Simulation summary

cubic aluminum phosphide by PBEsol+D3 => orientationally averaged effective hole mass (harmonic average) 0.347 m₀